Simulation summary

Crystal, Symmetry, Case, Functional, Remark, Result
ordered Sn0.5Si0.5O2, F-43m, -, GGA-PBEsol, doubtful, hole mass (harmonic mean over directions) 2.526 m_e
ordered AlAs0.5P0.5, Pmmm, superlattice with 3/3 periodicity, GGA-PBEsol, -, density of states within about 0.4 eV of the Fermi level 0.329 states/eV per atom